Computed values

When an ordered alloy with Sn on 1 of 2 Ge sites in Ge [Fd-3m] (neutral GeSn cell of symmetry F-43m, in shear on (111) along [11-2], other stresses relaxed) is calculated with RPBE, the true shear stress (at 1.4% shear strain) is 0.31 GPa, the true shear stress (at 3.5% shear strain) is 0.77 GPa, the true shear stress (at 7% shear strain) is 1.47 GPa, the true shear stress (at 10.5% shear strain) is 2.08 GPa, the true shear stress (at 14% shear strain) is 2.60 GPa and the true shear stress (at 17.5% shear strain) is 3.02 GPa.
We ran DFT (r2SCAN) on C [Fd-3m] (in shear on (111) along [1-10], other stresses relaxed) and found that its true shear stress (at 21% shear strain) is 94.4 GPa, its true shear stress (at 24.5% shear strain) is 102.9 GPa, its true shear stress (at 28% shear strain) is 108.4 GPa, its true shear stress (at 29% shear strain) is 108.8 GPa, its true shear stress (at 29.8% shear strain) is 108.8 GPa and its true shear stress (at 30.6% shear strain) is 106.9 GPa.